Calculated properties

compound	space group	system	theory	remark	result
monoclinic ZrO2	-	O vacancy defect neighboring a Zr vacancy defect, charge -3, spin 1/2, on the O site with 3 Zr at a mean 2.09 Å, about C1 symmetry, nucleus: O with 4 Zr at 2.12 to 2.28 Å, 4.93 Å from the atom with the most spin	HSE06 hybrid DFT	-	isotropic ¹⁷O HFCC -5.86 MHz; uniaxial hyperfine constant b of the oxygen-17 nucleus (A∥ = a + 2b) -1.08 MHz; net spin within the atom's Voronoi cell 0.009 electrons; s-projected spin magnetization within the atom's PAW sphere 0.001 electrons; atomic p spin population ρ_p (PAW sphere) 0.003 electrons
Y-Ta co-doped m-HfO2 (P21/c), 6.25 cat% Y and 6.25 cat% Ta	-	-2% biaxial strain relative to the polar phase's (001) plane, lowest-energy orientation for this phase, one Hf28Y2Ta2O64 SQS cell	r2SCAN+rVV10	not checked against measurements	calculated band gap (counting any defect levels) 4.21 eV
oxidation of the Ge–Si bond in the SiGe cluster model GeH(SiH3)2-SiH3 by HO2⁻ in water	-	stepwise oxidation mechanism, 3 additional explicit waters, etchant concentration 1 mol/L	r2SCAN-D4/SMD//B3LYP-D4	this method missed its lab check; the change with temperature is unreliable; ωB97M-V's barriers for Ge and SiGe are far above those from measured etch rates	log10(k_Eyring/s⁻¹) per bond at 80 °C with 1 mol/L etchant 6.1
reaction Mo(C6H6)2* → Mo(cyclo[CCHCHCHCHCH])(C6H6)* + H* on Mo(110) precovered with 1.7 C6H6 per nm²	-	supercell area of 1.75 nm²	rev-vdW-DF2	this method missed its lab check on clean surfaces' barriers	E_TS − E_IS, with the adsorbed reactant as initial state 0.71 eV; ΔE_TS relative to the clean surface (gas-phase reference for both) 0.54 eV
gas-phase reaction MoO2Br2 + cyclo[NHSiH2NHSiH2] → MoO2(cyclo[NSiH2NHSiH2])Br + HBr	-	second reactant: a molecular model of a silazane ring of two Si; surface modeled: silicon nitride	PBE0-D3(BJ)//ωB97X-D3(BJ)	not checked against measurements; a structure keeps a stray imaginary mode	heat of reaction ΔH at 298 K 16.3 kJ mol⁻¹
amorphous oxide with a metal composition of In:Ga:Zn = 1:3:2	-	O atom (neighbours Ga at 1.85 Å (which has 4 O), In at 2.14 Å (4 O), Zn at 2.14 Å (4 O), Zn at 2.16 Å (5 O); 2.4 Å from the defect) at an O vacancy (charge +2; the missing O was bonded to 1 In, 1 Ga and 2 Zn; nearest metals In at 2.4 Å, Zn at 2.5 Å, Zn at 2.8 Å, Ga at 3.0 Å and Ga at 3.3 Å), spectrum broadened by 1 eV, photon energies calibrated using the experimental ZnO peak	r2SCAN with half a core hole	such values missed their lab check; a learned potential made the glass	leading-edge position of the O K-edge XAS at σ_abs = 0.25 Mb 532.15 eV; O K-edge XAS centroid (528–548 eV) 538.62 eV; E_peak (O K-edge XAS, peak 1 of 4) 534.4 eV; energy of the 2nd of 4 maxima in the oxygen K-edge X-ray absorption spectrum 536.5 eV; energy position of peak 3 of 4 in the O K-edge absorption spectrum 543.3 eV; energy of the 4th of 4 peaks in the oxygen K-edge X-ray absorption spectrum 546.5 eV
HfO2 in the monoclinic P21/c phase	-	epitaxial constraint: polar phase (111), biaxial strain +3%, orientation chosen by lowest energy for this phase	DFT (PBEsol)	not checked against measurements	average clamped static dielectric constant 19.6; out-of-plane static permittivity at fixed strain, long axis about 55° and twofold axis about 55° from the film normal, with the normal inside the obtuse monoclinic angle 19.8; direction-averaged optical permittivity 5.09; smallest principal static relative permittivity, strain-clamped 15.7; intermediate principal value of the clamped static dielectric tensor 20.6; ε_max^S (static, largest principal value) 22.3
AlN	-	vacancy-assisted diffusion of substitutional As on N sites, path: the lowest for long-range travel within one plane, charge +1	r2SCAN meta-GGA	not checked against measurements	barrier height for migration 4.94 eV
single Mn adatom on suspended graphene with one C vacancy, biaxially stretched by 2%	-	-	r2SCAN+rVV10	not checked against measurements	energy barrier for passing through the monolayer from the landing site 2.12 eV
dissociative electron capture by gaseous Rh(CO)(NH3) to form the Rh(CO)⁻ anion and neutral NH3	-	-	PBE0-D3(BJ)//ωB97X-D3(BJ)	not checked against measurements	thermochemical threshold E_th(0 K) 0.17 eV
triclinic ordered Hf0.5Zr0.5O2	P-1, no. 2	interstitial As atom, alloy with ordered site occupancies	G₀W₀@r2SCAN + r2SCAN relaxation energies	a lower state may be missing; the host's gap may be too narrow; not converged with the cell's size; not checked against measurements	(3-/1-) level relative to the valence band maximum 4.54 eV
amorphous oxide with a metal composition of In:Ga:Zn = 4:2:3	-	In atom (bonded to 6 O; 2.79 Å from the defect) at interstitial H (charge +1; as a hydroxyl; nearest metals Zn at 2.4 Å, Zn at 2.5 Å, Ga at 2.6 Å, In at 2.7 Å and In at 2.8 Å)	LAK on r2SCAN geometries	such values missed their lab check, which had only other elements; a learned potential made the glass	¹¹⁵In NQCC (C_Q) -77 MHz